Simulation summary

compound & symmetry & method & remark & result \\
\hline
Mg3Zn5Ga2 & C2/c & r²SCAN & - & mean atomic volume 17.2 Å3/atom \\
Ta2WRu & Fm-3m & r²SCAN & - & bare Drude plasma energy 3.85 eV; lowest plasmon energy ħω_pl 15.90 eV; total solar absorptance of an opaque surface 38 %; T$_{vis}$ of a 10 nm film 10 %; mean interband ε″ (800–2500 nm) 40 \\
Li$_{4}$Cu$_{3}$CrO$_{8}$ & R$\bar{3}$m & r²SCAN & - & calculated band gap 0.32 eV \\
Zr$_{6}$Fe$_{2}$Cu & Immm & r²SCAN & - & highest spin moment in any atom-centred sphere 0.89 μB \\
CoNb2O6 & C2/m & r²SCAN+U & - & Co 3d PDOS per atom integrated over occupied states 7.1; barycentre of the filled part of the Co 3d band referenced to the valence band edge E$_{v}$ -2.49 eV; Nb 4d PDOS per atom integrated over occupied states 2.5; barycentre of the filled part of the Nb 4d band referenced to the valence band edge E$_{v}$ -3.97 eV; O 2p PDOS per atom integrated over occupied states 4.9; barycentre of the filled part of the O 2p band referenced to the valence band edge E$_{v}$ -2.75 eV \\
Sm$_{2}$Cu(SO$_{4}$)$_{2}$(TeO$_{3}$)$_{2}$ & P$\bar{1}$ & r²SCAN shifted to the HSE06 gap & 4f levels left out & direct absorption edge (α = 1 μm⁻¹) 4.65 eV; calculated blueshift of the absorption onset from the bandgap 0.29 eV; direct absorption edge (α = 10 μm⁻¹) 4.70 eV; absorption coefficient at 589 nm from direct transitions 0.00 per μm; ideal solar conversion efficiency of a 0.5 micron thick PV cell without phonon-assisted absorption 0.0 % \\
AgTiF$_{5}$ & C2/c & r²SCAN & - & mean atomic volume 15.1 Å3/atom \\
Rh$_{4}$Si$_{3}$P & Pm & r²SCAN & - & first-neighbor distance r(Rh–P) 2.34 Å; first-neighbor distance r(Rh–Si) 2.38 Å \\
Ca$_{2}$CoPtN & P4/mmm & r²SCAN & - & log-log slope of magnetic moment versus volume 0.77; K 86.5 GPa \\
Na3Cr(PO4)2 & C2/m & r²SCAN+U & - & a-axis hole mass m$_{h}$,a 3.0 m₀; m$_{h}$* (∥ b) 6.8 m₀ \\
NaTlZrF$_{6}$ & P$\bar{3}$1c & r²SCAN & - & principal EFG component V$_{zz}$ at the Na site 0.39 ×10²¹ V/m²; EFG asymmetry parameter η at the Na site 0.00; Na quadrupolar coupling magnitude 0.978 MHz; max. NQR freq. (Na) 0.489 MHz; principal EFG component V$_{zz}$ at the Tl site -1.37 ×10²¹ V/m²; EFG asymmetry parameter η at the Tl site 0.00 \\
CaLaAgSe$_{3}$ & Cmcm & r²SCAN+rVV10 & - & G-modulus 14.8 GPa; E-modulus 40.2 GPa; Poisson coefficient 0.36; calculated density 5.57 g/cm³; K 47.6 GPa; A^U 8.2 \\
Sr$_{2}$Rh$_{4}$ZnSb$_{3}$ & P$\bar{4}$m2 & r²SCAN & - & small-sphere absorption in water over the 400–700 nm range 26 μm²/μm³; small-sphere absorption in water over the 700–1350 nm range 6.8 μm²/μm³ \\
V4Ru5Ir & C2/m & r²SCAN & metallic, and in good metals electrons carry most of the heat & B/G 2.25; longitudinal sound velocity v$_{L}$ 6.40 km s⁻¹; transverse acoustic velocity 3.38 km s⁻¹; mean sound speed 3.78 km s⁻¹; Debye temperature θ$_{D}$ 472 K; lower limit of lattice thermal conductivity 1.3 W/m-K \\
Tl2FeVF6 & I4/mmm & r²SCAN+U & - & distance to the convex hull 11 meV atom⁻¹; calculated density 7.11 g/cm³; spin-orbit-corrected formation energy per atom -2.422 eV per atom \\
Sr$_{2}$PdSn$_{2}$O$_{8}$ & C2/m & HSE & - & calculated smallest direct band-gap energy E$_{g}$,dir 3.86 eV; calculated band gap with SOC 3.83 eV; calculated lowest direct bandgap including spin-orbit interaction 3.86 eV \\
CsHgAuSe2 & Cmme & r²SCAN+rVV10 & - & mean Bader effective charge Q$_{B}$ of Cs 0.82 e; mean Bader effective charge Q$_{B}$ of Hg 0.38 e; mean Bader effective charge Q$_{B}$ of Au -0.08 e; mean Bader effective charge Q$_{B}$ of Se -0.56 e \\
KInCl$_{2}$F$_{2}$ & P4/mmm & r²SCAN & - & average QTAIM atomic volume of K 22.8 Å^3; average QTAIM atomic volume of In 11.8 Å^3; average QTAIM atomic volume of Cl 34.3 Å^3; average QTAIM atomic volume of F 16.6 Å^3 \\
Ag$_{4}$Zn$_{7}$Ga & P$\bar{3}$m1 & r²SCAN & - & spectral reflectance R(λ) at 450 nm 80 %; spectral reflectance R(λ) at 550 nm 82 %; spectral reflectance R(λ) at 633 nm 83 %; spectral reflectance R(λ) at 650 nm 83 % \\
Pd2PtAu8 & C2/m & r²SCAN & - & Pd 4d PDOS per atom integrated over occupied states 9.5; occupied Pd 4d band center relative to the Fermi level -2.13 eV; Pt 5d PDOS per atom integrated over occupied states 9.2; occupied Pt 5d band center relative to the Fermi level -2.38 eV; Au 5d PDOS per atom integrated over occupied states 9.7; occupied Au 5d band center relative to the Fermi level -4.18 eV \\
Y$_{2}$CoRhAl$_{4}$ & Amm2 & r²SCAN & - & G-modulus 48.5 GPa; E-modulus 124 GPa; Poisson coefficient 0.28; calculated density 5.09 g/cm³; K 92.0 GPa; A^U 0.87 \\
ordered Cs$_{0.5}$Rb$_{0.5}$SbO$_{2}$ & C2, no. 5 & r²SCAN & - & m$_{e}$* along b 0.82 m₀; electron effective mass m$_{e}$* at 6° from c 1.1 m₀; m$_{n}$* at 6° to the bc-plane normal 2.3 m₀ \\
CaCu2Au4 & I4/mmm & r²SCAN & - & formation enthalpy -0.35 eV per atom \\
Ni$_{4}$Cu$_{2}$Si$_{7}$ & C2/m & r²SCAN & - & C$_{44}$ 94.4 GPa; C$_{55}$ 71.7 GPa; C$_{66}$ 51.7 GPa; C$_{15}$ -5.6 GPa; C$_{25}$ -27.7 GPa; C$_{35}$ 13.8 GPa \\
Rb$_{2}$ZrTe$_{3}$ & P2$_{1}$/c & r²SCAN+rVV10 & - & principal EFG component V$_{zz}$ at the Zr site -3.14 ×10²¹ V/m²; EFG asymmetry parameter η at the Zr site 0.30; Zr quadrupolar coupling magnitude 13.4 MHz; max. NQR freq. (Zr) 3.94 MHz \\
NiPd3 & Pmm2 & r²SCAN & - & formation enthalpy 0.05 eV per atom \\
AsTeBr & P3m1 & r²SCAN+rVV10 & - & electron band mass 0.27 m₀ \\
Ta2RhAu & Pmmm & r²SCAN & - & formation enthalpy -0.29 eV per atom \\
W$_{5}$Mo$_{4}$Cr & P4/mmm & r²SCAN & - & C$_{11}$ 525 GPa; C$_{12}$ 182 GPa; C$_{13}$ 182 GPa; C$_{33}$ 529 GPa; C$_{44}$ 121 GPa; C$_{66}$ 125 GPa \\
CaNi$_{2}$Si$_{2}$ & P4/nmm & r²SCAN & - & calcium 3d density of states at the Fermi energy per eV per calcium atom 0.37; nickel 3d density of states at the Fermi energy per eV per nickel atom 0.51; silicon 3p density of states at the Fermi energy per eV per silicon atom 0.39 \\
C10H16N2O8 & P-1 & r²SCAN+rVV10 & - & distance to the convex hull 161 meV atom⁻¹; cohesive energy of the solid 4.66 eV per atom; calculated density 1.63 g/cm³ \\
Ti$_{2}$BiSe & P2$_{1}$/c & r²SCAN & - & net magnetic moment μ 0.00 Bohr magnetons per atom \\